Simulation summary

HfRhZn2 in Cmm2 / DFT (PBEsol) / electronic density of states near the Fermi level (within about 0.4 eV): 0.578 states/eV per atom / Hill-averaged shear modulus GH: 43.39 GPa / Hill-averaged Young's modulus: 117.5 GPa / isotropic Poisson ratio (VRH): 0.353 / polycrystalline longitudinal sound velocity: 4.156 km/s / vt (polycrystal): 1.979 km/s
monoclinic Pd₈AgZn₂(100) slab in C2/m, 19.6-Å-thick slab / r2SCAN meta-GGA / electronic density of states near the Fermi level (within about 0.2 eV): 0.734 states/eV per atom
tetragonal TaN in I4₁md, neutral missing N atom (VN), calculated in a cell of 36 atoms / r2SCAN meta-GGA / mean radial shift ⟨Δr⟩ of the defect's first neighbours (negative if inward): 0.015 Å / greatest distance moved by any host atom: 0.034 Å
orthorhombic CsRbS₂ in Imm2 / DD-r²SCANH / calculated VBM–CBM gap: 4.21 eV